Computed values

r2SCAN+rVV10 gives amorphous Al65Si35 oxynitride with 48% N (remark: a learned potential made the glass) an electronic contribution to the dielectric constant of 3.41 and a static dielectric constant of 9.55.
r2SCAN+rVV10 gives amorphous Ge36P11Se53 (remark: a learned potential made the glass) an electronic contribution to the dielectric constant of 8.42 and a static dielectric constant of 14.5.
r2SCAN+rVV10 predicts that AlSiON glass (32.1 at.% Al, 10.1 at.% Si, 36.4 at.% O and 21.4 at.% N) (remark: a learned potential made the glass) has an electronic contribution to the dielectric constant of 3.27 and a static dielectric constant of 8.40.
r2SCAN+rVV10 gives tantalum titanium bismuth oxide glass (Ti/(Ta+Ti+Bi) = 0.3, Bi/(Ta+Ti+Bi) = 0.2) (remark: a learned potential made the glass) an electronic contribution to the dielectric constant of 4.99 and a static dielectric constant of 29.6.